Computed values

formula, symmetry, system, functional, E_vac − E_F [eV]
PtPd2Ni4, R3m, "(11-20) surface, 5.3 Å film", r²SCAN, 4.59